Calculated properties

When tetragonal TiNbC in I41md, no. 109 is calculated with DFT-PBEsol (remark: without LO-TO splitting), the highest Γ-point phonon frequency is 705 cm^-1.